* amorphous In-Ga-Zn oxide (In:Ga:Zn = 1:1:2), Zn atom (bonded to 4 O at 1.87 to 2.01 Å), defect-free, quenched sample 7: r2SCAN (remark: such values missed their lab check; a learned potential made the glass) quadrupole coupling C_Q of ⁶⁷Zn -23.1 MHz, field-gradient asymmetry η 0.52
* alpha-quartz silicon dioxide, Al–K defect pair (Al_{Si}–Kᵢ), lowest-energy configuration for each charge state: DD-r²SCAN (remark: not checked against measurements) transition level above valence band (+1/0) 2.20 eV
* bare (1̄11) surface of monoclinic HfO₂, Zr atom (bonded to 3 N and 5 C, and to 2 O of the surface) of intact adsorbed ZrCp(NMe2)3, surface concentration Γ = 0.76 nm⁻²: r²SCAN ΔSCF on r²SCAN+rVV10 geometries (remark: its lab check passed, but had no case like this; its calibration, in a metal, may not carry over; less sure for a transition metal in a compound) core-level Zr 3d5/2 binding energy (from the vacuum level of the adsorbate-free surface, calibrated to one measured line) 186.22 eV
* a free-standing (001) film of 6 cation layers cut from antipolar orthorhombic (Pbca) ZrO2, indexed on a 10.1 × 5.3 × 5.1 Å cell, bare, doped with 2 Al for Zr and 1 O vacancy per 53 Å² cell, dopants in the outermost cation layer: LDA on r²SCAN+rVV10 geometries (remark: the same calculation in r2SCAN+rVV10 missed its lab check; the doped film is only metastable with the dopants in the middle; includes a rearrangement of a face with the dopants in the middle) segregation energy from the film's middle (negative if favorable) -1.330 eV per Al
* wurtzite AlN (P63mc), Zr on Al's site next to a vacancy of N, charge -1, spin 1/2, about Cs symmetry, nucleus: Al with 4 N at 1.87 to 1.90 Å, 3.32 Å from the atom with the most spin, mean of 2 alike: r²SCAN on HSE06 geometries (remark: the isotropic part lacks core polarization) isotropic ²⁷Al hyperfine coupling a 7.96 MHz, axial ²⁷Al hyperfine coupling b (A∥ = a + 2b) 0.75 MHz
* wurtzite ZnO (P63mc), Li on Zn's site next to N on O's site, charge -1, spin 1/2, about C3v symmetry, nucleus: O with 4 Zn at 1.95 to 1.99 Å, 3.28 Å from the atom with the most spin, mean of 6 alike: PBEsol on HSE06 geometries isotropic ¹⁷O hyperfine coupling a 2.31 MHz, axial ¹⁷O hyperfine coupling b (A∥ = a + 2b) -0.17 MHz, quadrupole coupling eQVzz/h of ¹⁷O 0.47 MHz, net spin on the atom (in its Voronoi cell) -0.002 electrons
* cubic boron nitride, C interstitial (Cᵢ), charge state +1, 1 unpaired electron: r²SCAN + T-matrix (remark: not checked against measurements; the defect's scattering is probably a little low; a charged defect's resonance can depend on the cell's size; leaves out scattering by the defect's spin or reorientation) lowest resonant phonon-scattering frequency (sharp or broad, from the scattering phase shifts) 11 THz
* Br-Ge(100) surface (2×1, 1 Br on each dimer atom), etch step (*Ge)GeBr3 + HBr(g) → *GeH + GeBr4(g) (HBr breaking the last Ge-Ge back bond; once the site has reacted with 2 Br2), lateral cell size: 1.28 nm²: r²SCAN+rVV10 (remark: includes the strain of a crowded layer; its k-points omit Γ, so the gap may be too wide) highest occupied level of the slab (before the step, relative to vacuum) -6.27 eV, lowest unoccupied level of the slab (before the step, relative to vacuum) -5.18 eV
* Si dangling bond (backed by three O) with added NH2 near the interface of SiO2 on Si0.5Ge0.5(001) strained to Si, a-SiO₂ side of interface 2, d = 3.2 Å: HISS (remark: one site in one model; the site was built around H, so may be tight; a lower structure may be missing; its depth differs with its charge; not checked against measurements) passivation reaction energy (negative if exothermic) exchanging atoms with N2 molecules and H2 molecules (Fermi level at mid-gap of Si0.5Ge0.5) -3.74 eV, passivation reaction energy (negative if exothermic) from NH3, releasing 1/2 H2 (Fermi level at mid-gap of Si0.5Ge0.5) -2.51 eV
* the gas-phase ligand exchange WH2Cp2 + SiCl4 → WHCp2Cl + SiHCl3: transition-state theory with Eckart tunneling on ωB97M-V//ωB97X-D3(BJ) (remark: not checked against measurements) log10 of the reaction probability per collision (100 °C, high-pressure limit) -26.2, log10 of the reaction probability per collision (200 °C, high-pressure limit) -21.9, log10 of the reaction probability per collision (300 °C, high-pressure limit) -19.1, log10 of the reaction probability per collision (400 °C, high-pressure limit) -17.1
* Mn diffusion along the Σ7 (21-30)[0001] symmetric tilt grain boundary in hcp Ru: RPBE (remark: the same calculation in r2SCAN missed its lab check) activation energy including any defect formation (along [0001]) 2.09 eV, activation energy including any defect formation (along [4-510]) 3.20 eV
* gaseous Mo(vtms)(CO)4, name: tetracarbonyl(vinyltrimethylsilane)molybdenum: binary-encounter-Bethe (BEB) theory on G0W0 levels//ωB97X-D3(BJ) (remark: not checked against measurements; a structure keeps a stray imaginary mode) total electron-impact ionization cross section at 50 eV 34.3 Å², total electron-impact ionization cross section at 70 eV 36.6 Å², total electron-impact ionization cross section at 100 eV 35.9 Å², total electron-impact ionization cross section at 200 eV 28.9 Å², total electron-impact ionization cross section at 500 eV 17.2 Å², total electron-impact ionization cross section at 1000 eV 10.5 Å²
* clean Cu(110), O atom (in ClMoO2; bonded to Mo, and to 2 Cu of the surface) of the adsorbed product of the step MoO2Cl2 → MoO2Cl* + Cl*, surface concentration Γ = 0.93 nm⁻²: RPBE ΔSCF on r²SCAN+rVV10 geometries (remark: not checked against measurements; not fully relaxed in its magnetic state; the product may have lower forms) core-level O 1s binding-energy shift (relative to O bonded to Mo in gaseous MoO2Cl2, after adding the adsorbate-free surface's work function) -3.66 eV
* GaN (P63mc), Co on Ga's site at the threading edge (a-type) dislocation, Burgers vector 1/3⟨11-20⟩, line along [0001], glide plane (1-100), core structure: 5/7 ring, one defect per 10.4 Å of line: HSE06 on r²SCAN geometries (remark: the same calculation in r2SCAN missed its lab check in Si) binding energy to the dislocation (positive if they attract, Fermi level 51% of the way up the gap, charge +1 at the core and -1 in the bulk) 1.72 eV, binding energy to the dislocation (positive if they attract, charge +1) 3.43 eV, binding energy to the dislocation (positive if they attract, charge 0) 1.72 eV
* rhenium (P6₃/mmc, No. 194), vacancy-mediated migration of Mn, occupying the Re lattice site, associated with a missing Re atom: RPBE on r²SCAN geometries (remark: the same calculation in r2SCAN missed its lab check on differences between solutes) activation energy of diffusion with equilibrium vacancies 4.57 eV, activation energy of diffusion at a fixed vacancy concentration 1.44 eV
* zinc-blende gallium(III) arsenide, Pt interstitial (Ptᵢ), net magnetization 1 μB (q = +1), 0 μB (q = 0): DD-r²SCAN transition level above valence band (+1/0) 0.26 eV, transition level below conduction band (+1/0) 1.09 eV